First-principles data

Task: estimate the DD-r²SCAN result for Li_Be–Li_Be in wurtzite beryllium oxide [P63mc, #186] (minimum-energy configuration at every charge state) (remark: not checked against measurements).
Answer: (+/0) level relative to the valence band maximum 1.38 eV, pressure coefficient of the (+1/0) transition level relative to the valence band maximum -6 meV/GPa and d(E_C − E_T)/dp, +1/0 level 57 meV/GPa

Task: estimate the DFT-HSE06 result for Fe_Ga–F_N in wurtzite gallium nitride [P63mc, #186] (minimum-energy configuration at every charge state) (remark: not checked against measurements).
Answer: (2+/+) level relative to the valence band maximum 1.06 eV, pressure coefficient of the (+2/+1) transition level relative to the valence band maximum 2 meV/GPa and d(E_C − E_T)/dp, +2/+1 level 36 meV/GPa